Computed values

Formula  Space group  Functional  Enthalpy of formation [eV/atom]
K3Mn2As2F13  C2/m  r²SCAN+U  -2.73